FePdNi (space group Imm2, No. 44) was studied in WC, where its total magnetic moment per atom equals 1.24 μB per atom. Within PBEsol, PbGeSSe (space group Pmc21, No. 26) (-0.5% isotropic strain within the (010) plane) is found to have a total energy per atom referenced to zero strain of 0.310 meV/atom and a mean in-plane stress σ∥ (positive = tensile) of -0.364 GPa. YSi2TaO8 (space group I-4m2, No. 119) (ε_[100] = +2%, uniaxial) was studied in SevenNet-l3i5 (machine-learned potential), where its total energy per atom referenced to zero strain equals 4.464 meV/atom and its axial stress under uniaxial loading (tensile positive) equals 6.101 GPa. Within PBE, SnGe2O6 (space group C222, No. 21) is found to have an average volume per atom of 18.8 Å³ per atom. Within PBEsol, rutile GeO2 (space group P42/mnm, No. 136) is found to have an electron effective mass m* of 0.21 m_e. HfMoN2 (space group P-6m2) was studied in optB88-vdW, where its density of states within about 0.2 eV of the Fermi energy equals 0.642 states/eV per atom and its average electron speed at the Fermi level equals 2.731 10⁵ m/s. Within PBEsol, TaNb2VO10 (space group Pm, No. 6) is found to have an average volume per atom of 13.4 Å³ per atom. Ga8P5N2Sb (space group R3m, No. 160) was studied in PBEsol, where its average volume per atom equals 18.8 Å³ per atom. Na5CoSO2 (space group P4/mmm, No. 123) (-0.5% isotropic strain within the (001) plane) was studied in PBE, where its softest optical mode frequency at q = 0 (negative if unstable) equals 79.66 cm^-1. Within LDA, MgCdZn2O4 (space group Pm, No. 6) (+0.8% isotropic strain within the (001) plane) is found to have a computed Eg of 0.57 eV. Eu2SeTe (space group R-3m, No. 166) was studied in PBE (remark: doubtful), where its density of states within about 0.2 eV of the Fermi energy equals 0.632 states/eV per atom and its DOS spin polarization near EF equals 85.97 %. A nanosheet of SnGeSSe was studied in WC (remark: doubtful: the k-points may have missed a band edge, or a crossing of bands), where its EA equals 3.78 eV. Within PBE, Fe3Co2Ni (space group Cmmm, No. 65) (+2% biaxial (001) strain at constant perpendicular cell length) is found to have a computed Eg of 0.00 eV. L10 CoPt (space group P4/mmm) was studied in PBEsol (remark: without LO-TO splitting), where its top zone-centre optical mode equals 225 cm^-1. Mg2GeO4 (space group P-3m1, No. 164) was studied in PBE, where its cell parameter a equals 6.066 Å, its c equals 4.993 Å, its crystal density equals 3.866 g/cm^3, its average nearest-neighbor distance equals 1.871 Å, its shortest Mg–neighbor distance in the first coordination shell equals 2.044 Å and its maximum first-shell Mg–neighbour separation r_max equals 2.232 Å. Experimentally, Mg2GeO4 (olivine, Pnma) has a density of 4.04 g/cm³. Na9Ga4 (space group Cmcm, No. 63) (+1% isotropic strain within the (001) plane) was studied in LDA (remark: doubtful), where its density of states within about 0.4 eV of the Fermi energy equals 0.399 states/eV per atom. GeSiS2Se2 (space group C2, No. 5) (C2 ordered phase, 50% dissimilar pairs) was studied in HSE06+D3(BJ) (remark: doubtful: it includes the strain energy of another functional's geometry), where its configurational energy relative to the ordered C2 structure containing 67% unlike pairs equals 3.218 meV/atom. MgZnO2 (space group Cm, No. 8) was studied in PBE, where its computed Eg equals 1.98 eV. Measurements on Mg0.5Zn0.5O (alloy) find a band gap of 4.5 eV (film). A sheet of WZrS4 was studied in LDA, where its workfunction equals 6.35 eV. Within PBEsol, Mg2GaVP4 (space group I-4, No. 82) (+2% biaxial (100) strain at constant perpendicular cell length) (remark: without LO-TO splitting) is found to have a top zone-centre optical mode of 403 cm^-1. Within PET-OMAD-S (machine-learned potential), MoIr (space group P-6m2, No. 187) is found to have a ΔEf of -0.19 eV atom⁻¹. Within WC, Ag3Sb (space group Pmmn, No. 59) (+2% isotropic strain within the (010) plane) is found to have a density of states within about 0.2 eV of the Fermi energy of 0.249 states/eV per atom. YScInN3 (space group Imm2, No. 44) was studied in r²SCAN, where its electron effective mass m* equals 0.42 m_e. In2Al3P4As (space group R3m, No. 160) (in the Ga2Al3P4As lattice) was studied in r²SCAN (remark: without LO-TO splitting), where its top zone-centre optical mode equals 514 cm^-1.